DFT results

Calculations on orthorhombic Pca2₁ ZrO2 (film orientation (011), biaxial strain +3%, switching mode uniform, path with polar and spacer layers exchanged) with r²SCAN (remark: not checked against measurements) yield a P_sp (half the switching charge along c) of 40.0 μC/cm2.